Calculations on NaFeO2 (sodium iron oxide) (P63/mmc, No. 194) with r2SCAN+rVV10 yield a mass per unit volume of 4.39 g/cm3, an E_hull (compound itself excluded from the hull) of 44 meV/atom and a cohesive energy of 4.70 eV per atom. Experiment gives NaFeO2 (phase not stated) a density of 4.05 g/cm³.
Calculations on the Zr-Co compound Zr3Co (Cmcm, No. 63) (ISPIN = 1) with r2SCAN yield a mass per unit volume of 6.97 g/cm3, a cohesive energy of 5.58 eV per atom and a density of states at the Fermi energy of 1.27 per eV per atom. When Zr3Co (PuBr3 (BRe3) type, Cmcm) is measured, the density is 7.07 g/cm³.
Calculations on HfTi3As2 (hafnium titanium arsenide) (Pmn21, No. 31) with r2SCAN yield a mass per unit volume of 7.85 g/cm3, an E_hull (compound itself excluded from the hull) of 8 meV/atom, a cohesive energy of 5.32 eV per atom and a density of states at the Fermi energy of 0.67 per eV per atom.
Calculations on AlGe2 (P42/ncm) with r2SCAN yield a mass per unit volume of 4.05 g/cm3, a cohesive energy of 3.59 eV per atom and a density of states at the Fermi energy of 0.343 per eV per atom.
With vdW-DF-cx, we obtain for Mg2TeBr2 (R-3m) a mass per unit volume of 4.12 g/cm3.
With r2SCAN+rVV10, we obtain for Ag2Se (silver selenide) (Cmc21, No. 36) a mass per unit volume of 8.06 g/cm3, an E_hull (compound itself excluded from the hull) of 20 meV/atom and a cohesive energy of 3.12 eV per atom. Experimentally, Ag2Se (P212121) has a density of 8.187 g/cm³ and a cohesive energy of 2.91 eV per atom (heats of formation).
Calculations on TlBi3O4Cl2 (P4/mmm) with r2SCAN+rVV10 yield a mass per unit volume of 8.17 g/cm3, an E_hull (compound itself excluded from the hull) of 21 meV/atom and a cohesive energy of 3.76 eV per atom.
Calculations on La2Ge2Bi (P4/mbm, No. 127) with r2SCAN yield a mass per unit volume of 7.63 g/cm3, an E_hull (compound itself excluded from the hull) of 104 meV/atom, a cohesive energy of 4.46 eV per atom and a density of states at the Fermi energy of 0.46 per eV per atom.
Calculations on the V-Os-Be compound V3Os2Be2 (Cmm2, No. 35) with r2SCAN yield a mass per unit volume of 10.70 g/cm3, a cohesive energy of 5.65 eV per atom and a density of states at the Fermi energy of 0.81 per eV per atom.
Calculations on CuFeF4 (copper iron fluoride) (I4/mcm, No. 140) with r2SCAN yield a mass per unit volume of 5.05 g/cm3, an E_hull (compound itself excluded from the hull) of 119 meV/atom, a cohesive energy of 4.10 eV per atom and a density of states at the Fermi energy of 0.90 per eV per atom.
Calculations on ZrCoGe (zirconium cobalt germanide) (P4/nmm, No. 129) with r2SCAN yield a mass per unit volume of 7.74 g/cm3, an E_hull (compound itself excluded from the hull) of 24 meV/atom, a cohesive energy of 5.42 eV per atom and a density of states at the Fermi energy of 0.43 per eV per atom.
With r2SCAN, we obtain for Ti5Pt3C (titanium platinum carbide) (P63/mcm, No. 193) a mass per unit volume of 10.55 g/cm3, an E_hull (compound itself excluded from the hull) of 38 meV/atom, a cohesive energy of 6.27 eV per atom and a density of states at the Fermi energy of 0.69 per eV per atom.